According to revPBE0, Hf2Pt2GaSb (space group I-42d) has an average volume per atom of 21 A^3/atom.

At the r²SCAN level, tetragonal ScHfZr2N (space group P4/mmm, #123) shows an E_form of -0.8 eV/atom.

At the optB88-vdW level, monoclinic Mo2SSeTe2 (space group Pm, #6) shows a DOS within ~0.2 eV of EF of 0.280 states/eV per atom.

At the HSE level, tetragonal SrMgPt2Al (space group I-4m2, #119) shows a DOS within ~0.2 eV of EF of 0.342 states/eV per atom.

According to r²SCAN, Ba2LaTaO6 (space group R-3) (-2% biaxial strain in the (0001) plane) has an ε(0) of 56. In experiments on unstrained Ba(La0.5Ta0.5)O3 (alloy), the static permittivity is 37 (ceramic, microwave).

According to MACE-MPA-0 (machine-learned potential), rhombohedral NiB4 (space group R-3m, #166) (+2% biaxial strain parallel to (0001)) has a lowest zone-centre optic mode frequency (negative when imaginary) of 195.9 1/cm.

According to GGA-PBEsol, tetragonal BaMg (space group P4/mmm, #123) has a theoretical bandgap energy of 0.0 eV.

At the SG4 level, hexagonal ZnTiO3 (+1.2% biaxial strain parallel to (0001)) (remark: without LO-TO splitting) shows an ω_max(Γ) of 669 1/cm.

At the GGA-PBEsol level, PbSn3SeS3 (space group Amm2) (remark: doubtful: the cell and its end members may not have kept one structure) shows a ΔE_mix vs. Cmmm PbSn3Se4 and Cmmm PbSn3S4 of 5.966 meV per atom.

According to SevenNet-0+D3(BJ) (machine-learned potential), In2GaAsSb2 (space group P3m1) (+1.5% biaxial strain in the (0001) plane) has a lowest zone-centre optic mode frequency (negative when imaginary) of 21.61 1/cm.

At the DD-RSH-CAM level, K2H2S (space group C2/c) shows a theoretical bandgap energy of 6.3 eV.

At the r2SCAN+SOC level, rhombohedral YZrAs2 (space group R-3m, #166) shows an average volume per atom of 22 A^3/atom.

At the r²SCAN level, cubic TiNi4Pt (space group F-43m, #216) shows a DOS within ~0.2 eV of EF of 0.921 states/eV per atom.

At the OFR2 level, monoclinic SbTe5 (space group P2/m, #10) (+1% biaxial strain parallel to (001)) shows a DOS within ~0.2 eV of EF of 0.460 states/eV per atom, an E_strained − E_unstrained of 0.634 meV per atom and a half-trace of the in-plane stress tensor (compression negative) of 0.346 GPa.

At the GGA-PBEsol level, HfZrAs2S2 (space group Imm2) (remark: without LO-TO splitting) shows an ω_max(Γ) of 319 1/cm.

At the HSE03 level, rhombohedral LaZnPO (space group R-3m, #166) (uniaxially strained by -4.5% along [11-20], zero transverse strain) shows a theoretical min. direct gap of 1.856 eV, an E_strained − E_unstrained of 22.78 meV per atom and a σ_uniaxial (tensile > 0) of -9.069 GPa. In experiments on unstrained LaZnPO (P4/nmm), the band gap is 1.5 eV (approximate).